Calculations on LaNiIn4 (Cmcm) (r2SCAN structure, axes a < c < b) with r2SCAN with spin–orbit coupling yield a product ρλ of resistivity and mean free path (constant mean free path, along a) of 15.8 ×10⁻¹⁶ Ω m², a product ρλ of resistivity and mean free path (constant mean free path, along b) of 30.4 ×10⁻¹⁶ Ω m², a product ρλ of resistivity and mean free path (constant mean free path, along c) of 18.3 ×10⁻¹⁶ Ω m² and a product ρλ of resistivity and mean free path (constant mean free path, from the conductivity's mean over directions) of 19.9 ×10⁻¹⁶ Ω m².